Task: estimate the DFT-PBEsol result for the band of the Si-N stretch of NH2 bonded to Hf and Si (the lower in wavenumber of 2 such; one mode per cell) at the reacting site after the step N-H* + N-HfCl3* → (N)2HfCl2* + HCl (earlier: HfCl4 binds at N-H and loses Cl as HCl) on NH₂/NH-terminated β-Si₃N₄(0001) (6.0 NH₂ nm⁻², 6.0 NH nm⁻²) (supercell cross-section 1.5 nm²) (remark: not checked against measurements; another conformer than in r2SCAN+rVV10; the product may have lower forms; less sure, as it couples to atoms that were held).
Answer: I_IR per cell (E ⊥ surface) 9.0 km/mol

Q: What does DFT-PBEsol give for N on S's site next to O on S's site in 2H-MoS2 (space group P63/mmc) (2H polytype, at the measured lattice, charge -1, C3v symmetry, local vibrational mode: the 2nd highest of 3, 2-fold degenerate)?
A: The ω_harm is 538 cm^-1.

Task: estimate the DFT-PBEsol result for an ordered alloy with Ti substituting for 1 of 16 W atoms in W (space group Im3̄m) (neutral W₁₅Ti supercell, space group Pm-3m, uniaxial tension along [100], transverse stresses relaxed).
Answer: true stress at 15% tensile strain 31.1 GPa, true stress at 17.5% tensile strain 30.9 GPa and true stress at 20% tensile strain 28.1 GPa

Task: estimate the ωB97M-V//ωB97X-D3(BJ) result for the gas-phase dissociation Ta(NtBu)(NMe2)3⁺ → Ta(NtBu)(NMe2)2 + NMe2⁺ (rearranged) (remark: not checked against measurements).
Answer: fragmentation energy at 0 K 2.65 eV

Q: What does ωB97M-V//PBE0-D3(BJ) give for the gas-phase reaction [ZnMe(NMe2)]2 → 2 ZnMe(NMe2) (remark: not checked against measurements)?
A: The ΔG_rxn at 700 K and 1 bar is -4 kJ/mol.

Task: estimate the DFT-HSE06 result for C at the O position complexed with Ti at the Hf position in monoclinic HfO₂ (space group P2₁/c) (charge -1, spin 1/2, on the O site with 4 Hf at a mean 2.20 Å, about C1 symmetry, nucleus: Hf with 6 O at 2.03 to 2.26 Å and 1 C at 2.34 Å, 2.34 Å from the atom with the most spin) (remark: hardly checked against measurements for such a metal; this charge is never the stable one; the isotropic part lacks core polarization).
Answer: A_iso(¹⁷⁷Hf) 103 MHz and ¹⁷⁷Hf dipolar HFC A_dip (A∥ = A_iso + 2A_dip) 13.7 MHz

Task: estimate the rev-vdW-DF2 result for HI on CH₃-precovered Ru(0001) (6.9 CH₃/nm²) (cell cross-section 1.02 nm^2).
Answer: I–H bond distance in the adsorbate 1.64 Å

Q: What does r2SCAN+rVV10 give for a parallel bilayer of MgBr2 on ZrSe2 sliding from AbC AbC to AbC BcA stacking (sites lettered from the bottom, anions in capitals, strained to a common lattice) (remark: not checked against measurements)?
A: The in-plane lattice parameter a is 3.802 Å, the in-plane biaxial strain of the ZrSe₂ layer is 0.28 %, the in-plane biaxial strain of the MgBr₂ layer is -0.48 %, the change in the vacuum-to-vacuum electric potential difference, top minus bottom is -50.0 mV, the half the magnitude of the change in 2D out-of-plane polarization on switching is 0.222 pC/m and the AbC AbC stacking interlayer binding energy is 13.59 meV/Å².

Task: estimate the r2SCAN+rVV10 result for the reaction O-Zr(MeCp)2(OMe)* + O3 → O-Zr(MeCp)(OMe)(MeCpO3)* (oxidant's insertion; following O-H* + Zr(MeCp)2Me(OMe) → O-Zr(MeCp)2(OMe)* + CH4; the grafted Zr is bonded to one O of the surface) on α-cristobalite SiO₂(101) terminated by 4.9 non-geminal single silanol groups per nm² (periodic surface cell, 1.63 nm²) (remark: not checked against measurements; one determinant describes ozone poorly).
Answer: E_a from the adsorbed state 0.08 eV, transition-state energy relative to the separated reactants -0.60 eV, E_a,rev 0.45 eV and max(E_j − E_i) over all states i and later states j of the reaction path 0.08 eV

Task: estimate the rev-vdW-DF2 on r2SCAN+rVV10 geometries result for the reaction B-O + HCl → B-Cl + H-O of one molecule with one B-O bond in borosilicate glass with four B to 15 Si (modelled as Si30B8O72) (at one 1.37 Å bond picked as typical, with the attacked B bonded to 3 O, and the leaving O to 1 B and 1 Si at an angle of 131° to the bond) (remark: not checked against measurements; the glass is a bond-switching model).
Answer: pre-reaction complex (PRC) formation energy from the free gas molecule and the empty glass host -0.12 eV

Task: estimate the HISS result for an interstitial N atom in 3C-SiC (total magnetic moment 0 μB for q = +1 and 1 μB for q = 0) (remark: the spin is unsure; such barriers missed their lab check, and real ones can be far lower).
Answer: classical electron capture barrier at charge +1 from the configuration coordinate diagram 0.43 eV, ΔE_b for e⁻ capture (Marcus), initial charge state +1 0.46 eV, classical hole capture barrier at charge 0 from the configuration coordinate diagram 0.39 eV and Marcus barrier for valence-band hole capture by the 0 charge state 0.30 eV

Q: What does r2SCAN+rVV10 give for an unsupported 8-cation-layer (101) slab cleaved from ferroelectric o-Hf₀.₅Zr₀.₅O₂ (Pca21) (c as the polar axis, Hf layers alternating with Zr layers, each surface carrying 2 adsorbed H₂O per 37 Å²) (remark: the same calculation in HSE06 missed its lab check; it may have no barrier to the lower form; sensitive to the arrangement of H; only metastable; the k-mesh can miss a band edge)?
A: The ionisation potential from the bulk valence band maximum at the negatively polarised face is 6.92 eV.

Q: What does r2SCAN with HSE06 band edges give for an interstitial Mn atom in rutile GeO₂ (space group P4₂/mnm) (remark: a lower state may be missing; an unsure finite-size correction; such peaks were too low in GaN)?
A: The emission peak energy for radiative hole capture in charge state +2 is 1.25 eV.

Q: What does r2SCAN on HSE06 geometries give for Hf at the Mg position in Mg1 O1 (space group Fm3̄m) (charge +1, spin 1/2, about D4h symmetry, nucleus: Hf with 6 O at 2.08 to 2.17 Å, part of the defect and with the most spin)?
A: The Voronoi spin population of the atom is 0.641 electrons.

Q: What does transition-state theory on r2SCAN+rVV10 with RPBE's prefactor give for a single Ag adatom at a close-packed step on vicinal Ni(100) (remark: this method missed its lab check on barriers)?
A: The downhill hop rate across the step edge, per path, 25 °C is 0.030 s⁻¹, the downhill hop rate across the step edge, per path, 100 °C is 18 s⁻¹, the downhill hop rate across the step edge, per path, 250 °C is 27000 s⁻¹ and the downhill hop rate across the step edge, per path, 400 °C is 1.5e+06 s⁻¹.

Q: What does TASK give for an N vacancy with added H near the interface of Si₃N₄ on the polar faces of GaN (interface 1 between GaN (Ga face, (0001)) and amorphous Si₃N₄, 1.2 Å into the Si₃N₄) (remark: one site in one model; a metastable level in HSE06; the passivant doesn't stay bonded at the defect; the same calculation in HSE06 missed its lab check)?
A: The +2/+1 trap level above the GaN valence band edge is 1.64 eV.

Task: estimate the PBEsol on HSE06 geometries result for Be at the Al position complexed with an interstitial H atom in wurtzite AlN (space group P6₃mc) (charge -1, spin 1/2, about Cs symmetry, nucleus: Al with 4 N at 1.90 to 1.92 Å and 1 H at 2.05 Å, 2.05 Å from the atom with the most spin) (remark: this charge is never the stable one).
Answer: Voronoi spin population of the atom 0.010 electrons

Q: What does PBEsol ΔSCF on HSE06 geometries give for an O atom (bonded to 1 H at 1.01 Å, 1 Zn at 2.09 Å and 2 In at 2.14 to 2.21 Å; bonded to the added H; 2.3 Å into the amorphous InGaZnO4 from the interface) at a Ga vacancy with added 2 H (charge -1; 2.4 Å into the amorphous InGaZnO4 from the interface) in a stack of amorphous SiO₂ on an amorphous InGaZnO₄ substrate (remark: atoms' shifts narrowly missed their lab check; one small model of the interface; includes a wider rearrangement of the stack; atoms move off their sites)?
A: The XPS binding-energy shift of O 1s from the same atom's defect-free value is 0.93 eV, the initial-state component of the O 1s CLS vs. the same atom in the defect-free cell is 0.40 eV and the final-state relaxation contribution to the O 1s BE shift vs. the same atom with no defect is 0.53 eV.

Task: estimate the rev-vdW-DF2 result for the reaction HCN* → CN* + H* on Al/Ru-terminated RuAl(110) (remark: not checked against measurements).
Answer: reaction energy E_rxn, non-interacting separate adsorbates 0.16 eV

Task: estimate the detailed balance with unit sticking on rev-vdW-DF2 result for CH3C(CH3)NH adsorbed on Al-terminated NiAl(100) (remark: this method missed its lab check on binding energies).
Answer: common logarithm of the desorption rate coefficient k_des in s⁻¹ at 200 °C -7.4, common logarithm of the desorption rate coefficient k_des in s⁻¹ at 300 °C -2.9 and common logarithm of the desorption rate coefficient k_des in s⁻¹ at 400 °C 0.3

Task: estimate the r2SCAN+rVV10 result for GaAs(110) slab, initially bare, with F surface coverage of 3.0 atoms per square nanometre (1.35 nm^2 surface supercell) (remark: a rebuilt layer, which a real surface needn't reach; this method missed its lab check on level shifts).
Answer: energy of the highest occupied electronic state in the slab's upper half, with the vacuum level at zero -6.11 eV and conduction band minimum of the slab's upper half relative to vacuum -4.74 eV

Task: estimate the r2SCAN on HSE06 geometries result for vanadium at the Zr position in monoclinic ZrO₂ (charge 0, spin 1/2, about C1 symmetry, nucleus: O with 1 V at 1.90 Å and 2 Zr at 2.09 to 2.10 Å, 1.9 Å from the atom with the most spin).
Answer: e²qQ/h for ¹⁷O -1.99 MHz and Voronoi spin population of the atom 0.004 electrons

Q: What does DFT-PBEsol give for the band of the C-H stretch of CH bonded to two C and two Ta (4 modes per cell) at the reacting site after the step RuCp2 → Ru(C5H5)* + C5H5* on bare Ta(110) (1.2 nm² cell) (remark: not checked against measurements; the product may have lower forms)?
A: The I_IR per cell (E ⊥ surface) is 0.9 km/mol.

Task: estimate the HSE06-D3(BJ)//r2SCAN+rVV10 result for the reaction CH3* + H* → CH4(g) (recombinative desorption) at facing atoms of two dimer rows (Ge-CH3 and Ge-H) on otherwise bare Si(001)-(2×1) (periodic surface cell, 2.36 nm²) (remark: not checked against measurements; a bare dimer is flat rather than buckled in some state; a state with two lone dangling bonds may have a lower, spin-polarized form).
Answer: reaction energy ΔE_r to the isolated products 0.73 eV